First-principles data

compound, symmetry, method, net magnetic moment [μB per atom]
IrSb, "P63/mmc, No. 194", r²SCAN+rVV10, 0.00